Calculated properties

triclinic K12Zn5GeS12(10-1) (P1) by DFT-r2SCAN → surface energy σ 0.22 J/m²
tetragonal Pd4AuHg3(100) (P4/mmm) by DFT-r2SCAN → surface energy σ 1.01 J/m²